Simulation summary

DFT (LDA) gives the WGeSi (100) surface (space group I4mm) (film thickness 4.9 Å) a density of states within about 0.2 eV of the Fermi level of 0.465 states/eV per atom.
DFT (LDA) gives the Zr2Fe (101) surface (space group I4/mcm) (film thickness 6.3 Å) a density of states within about 0.2 eV of the Fermi level of 1.367 states/eV per atom.
PBE+D3(BJ) predicts that a film with its surfaces parallel to the (101) planes of CuO (roughly 8 angstroms thick) has a density of states within about 0.2 eV of the Fermi level of 0.691 states/eV per atom.
DFT-PBE gives NbW2Mo2 (space group C2/m) a density of states within about 0.2 eV of the Fermi level of 0.465 states/eV per atom.
DFT-PBEsol predicts that the (110) surface of B2 WMo (space group Pm-3m) (6.7 Å film) (remark: doubtful: the k-mesh, or the interpolation on it, may be too coarse) has a density of states within about 0.2 eV of the Fermi level of 0.836 states/eV per atom.
PBE+D3 gives the fcc Cu (111) surface (film thickness 10.3 Å) a density of states within about 0.2 eV of the Fermi level of 0.305 states/eV per atom.
DFT-PBE gives PtTe (space group R-3m) a density of states within about 0.2 eV of the Fermi level of 0.473 states/eV per atom and a mean Fermi velocity of 7.738 10⁵ m/s.
DFT (LDA) gives Au (space group Im-3m) (remark: doubtful) a density of states within about 0.2 eV of the Fermi level of 0.275 states/eV per atom.